Computed values

transition-state theory on RPBE//r2SCAN+rVV10 gives the reaction SiF4(g) → SiF3* + F* (dissociative adsorption) at the two atoms of one dimer (bare Si and bare Si) on 2×1-reconstructed Si(001) with all other surface sites terminated by Cl (simulation cell of area 2.36 nm²) (remark: r2SCAN+rVV10 missed its lab check on barriers) a log10 of the rate of crossing the barrier in s⁻¹ (from the gas at 1 Torr, per free site, 400 °C) of -4.9, a log10 of the rate of crossing the barrier in s⁻¹ (from the gas at 1 Torr, per free site, 600 °C) of -3.3, a log10 of the rate of crossing the barrier in s⁻¹ (from the gas at 1 Torr, per free site, 800 °C) of -2.2 and a log10 of the rate of crossing the barrier in s⁻¹ (from the gas at 1 Torr, per free site, 1000 °C) of -1.5.

transition-state theory on rev-vdW-DF2//r2SCAN+rVV10 predicts that the etch step (*O)3Si(OH) + HF(g) → (*O)2SiF(OH) + *OH (HF breaking the Si-O back bond, with a neighbouring group of the surface as the proton's relay) on a-SiO2 with 4.1 OH/nm² (one Si at the site coordinated before the step to O at 1.59, 1.61, 1.64 and 1.65 Å, 1.45 nm² simulation cell) (remark: r2SCAN+rVV10 missed its lab check on barriers; one patch of a glass that a learned potential made; one site of one small amorphous model; the surface is metastable, as it has a lower form) has a log10 of the rate of crossing the barrier in s⁻¹ (from the gas at 1 Torr, per free site, 250 °C) of -1.1, a log10 of the rate of crossing the barrier in s⁻¹ (from the gas at 1 Torr, per free site, 600 °C) of 0.2, a log10 of the rate constant of crossing the barrier in s⁻¹ (from the adsorbed state, 25 °C) of -5.4, a log10 of the rate constant of crossing the barrier in s⁻¹ (from the adsorbed state, 250 °C) of 1.9 and a log10 of the rate constant of crossing the barrier in s⁻¹ (from the adsorbed state, 600 °C) of 5.8.